Calculated properties

Formula  Symmetry  Method  Bulk modulus B_0 [GPa]
Gd₅Bi₃  P6₃/mcm  r2SCAN+rVV10  60
YSb₃Te₆  P2₁/m  r²SCAN  22
GdYPt  Pnma  r²SCAN  72
Hg₈Cd₃MoTe₁₂  P1  r2SCAN+rVV10  38
DyMn2SiC  Cmcm  r²SCAN  122
Sc₁₀Ge₃Sb₃  Amm2  r2SCAN+rVV10  87
TbPdIn  P6̄2m  r2SCAN+rVV10  100
La₈SnBi₅  I4̄  r²SCAN  51
Sr₂PdO₃  Immm  r²SCAN  110
GaSn₂Bi  I4̄2d  GGA-PBEsol  41
Dy4AsTe3  Cmmm  r2SCAN+rVV10  72
NaTlS₃  Cm  r2SCAN+rVV10  24
Pd₄ZnSi  Pmc2₁  r²SCAN  162
Ag₂CdGeTe₄  I4̄  r²SCAN  43
NaLi₃SiO₄  I4/m  r²SCAN  76
Hf₃InC₂ MAX phase  -  r²SCAN  160